First-principles data

formula & space group & system & theory & remark & work function φ [eV] \\
\hline
MgCaSb$_{2}$ & Pmmn & (100) face, 10.9-Å-thick slab & HSE06 & doubtful & 4.14 \\
Bi$_{2}$AuPtBa & - & slab model of the (100) surface, ca. 10 Å thick, in the ordered crystal's own setting, outermost Bi sites occupied by P & HSE06 & - & 3.70 \\
Pt$_{2}$Nb & I4/mmm & (110) face, 4.8-Å-thick slab & vdW-DF-cx & - & 4.51 \\
AlCu & P21/m & (010) surface, 8.0 Å film & vdW-DF-C09 & - & 4.53 \\
Ni$_{6}$Ir$_{2}$Mn & P$\bar{1}$ & (010) face, 8.5-Å-thick slab & PBEsol & not the ground state; doubtful: the cell isn't fully relaxed & 4.92 \\
Au$_{2}$GdSi$_{2}$ & I4/mmm & (100) face, 4.2-Å-thick slab & r2SCAN & - & 4.33 \\
ZnCuRhHf & F$\bar{4}$3m & (110) face, 10.9-Å-thick slab & PBEsol & - & 4.28 \\
ordered AlP$_{0.6}$As$_{0.4}$ & C2 & (100) face, 4.4-Å-thick slab & HLE17 & - & 5.73 \\
CuPtCo & I4mm & (100) face, 4.0-Å-thick slab & HSE06 & - & 4.60 \\
YGeBi & Cmcm & (001) surface, 12.4 Å film & r2SCAN+rVV10+SOC & - & 3.77 \\
Pd$_{3}$Co & R$\bar{3}$m & (11$\bar{2}$0) face, 6.7-Å-thick slab & GAM & - & 4.39 \\
BaZn2InSn & P4/nmm & (100) surface, 7.0 Å film & HSE06 & - & 3.45 \\